Simulation summary

O8 P2 Ti1 Zn1 [C2/m] / DFT-r2SCAN / ΔHf -2.57 eV/atom
Al1 Bi1 O3 [P2_1/m] / DFT-PBEsol / ΔHf -2.14 eV/atom